Simulation summary

HfRhPtSi (I-4m2) by vdW-DF3-opt1 => enthalpy of formation -0.82 eV atom⁻¹
Nb4WC2N3 (P-6m2) by r²SCAN => enthalpy of formation -0.91 eV atom⁻¹
Sr3CaCl4Br4 (Cm) by r2SCAN+SOC (remark: doubtful: it includes the strain energy of another functional's geometry) => enthalpy of formation -2.65 eV atom⁻¹
Zr2TiRh (P4/mmm) by GGA-PBEsol => enthalpy of formation -0.39 eV atom⁻¹
InBiTa2O8 (P-1) by r2SCAN+D3(BJ)-ATM (remark: doubtful: it includes the strain energy of another functional's geometry) => enthalpy of formation -2.52 eV atom⁻¹
Al5N2P2As (R3m) by HSE06 => enthalpy of formation -0.63 eV atom⁻¹
K2LaYO4 (P2/m) by r2SCAN+D3(BJ) => enthalpy of formation -2.98 eV atom⁻¹
WNbMoAl (P4mm) by MACE-MPA-0 (machine-learned potential) => enthalpy of formation -0.03 eV atom⁻¹
Ca3ZnV2O8 (R-3m) by GGA-PBEsol => enthalpy of formation -2.48 eV atom⁻¹
Sc3Ag2Ir (P-3m1) by LDA => enthalpy of formation -0.57 eV atom⁻¹
Au2InPdSb2 (R3m) by PET-OMat-S (machine-learned potential) => enthalpy of formation -0.10 eV atom⁻¹
AgNi2AlO4 (I-42m) by GGA-PBEsol => enthalpy of formation -1.12 eV atom⁻¹